## hexagonal GaN, iron dopant on a gallium site next to a nitrogen self-interstitial, charge +2, spin 2, about C1 symmetry, nucleus: Ga with 4 N at 1.93 to 1.97 Å, 3.19 Å from the atom with the most spin
DD-PBE0 on HSE06 geometries results
remark: may be spin-contaminated
e²qQ/h for ⁶⁹Ga: 8.22 MHz
integrated spin magnetization in the atom's Voronoi volume: 0.009 electrons

## beta-Ga2O3 [C2/m, no. 12], chlorine dopant on an oxygen site next to a lithium dopant on a gallium site, charge 0, spin 1/2, on the Ga site with 4 O at a mean 1.84 Å and the O site with 3 Ga at a mean 1.91 Å, about C1 symmetry, nucleus: Ga with 6 O at 1.92 to 2.08 Å, 2.0 Å from the atom with the most spin
DD-PBE0 on HSE06 geometries results
e²qQ/h for ⁶⁹Ga: 9.26 MHz
integrated spin magnetization in the atom's Voronoi volume: -0.006 electrons